α-cristobalite SiO2(101) with 4.9 single silanols per nm², O atom (in Cl3HHfInO2; bonded to H and In; accepting an H bond from O) of the adsorbed product of the step In-O-H* + HfCl4 → In-O-HfCl3* + HCl (earlier: InMe3 binds at O-H and loses Me as CH4, then H2O replaces the grafted group's Me with OH, releasing CH4 (twice)), coverage 0.61 per nm² / r2SCAN ΔSCF on r2SCAN+rVV10 geometries (remark: its lab check passed, but had no case like this; the product may have lower forms) / oxygen 1s ionisation energy referred to the adsorbate-free surface's vacuum level after calibration against a single measured line: 537.72 eV / oxygen 1s core-electron binding energy shift (ΔCEBE) from the same level in the substrate: -0.25 eV / initial-state O 1s chemical shift referenced to the substrate signal: -0.16 eV / O 1s final-state shift vs. the substrate line: -0.09 eV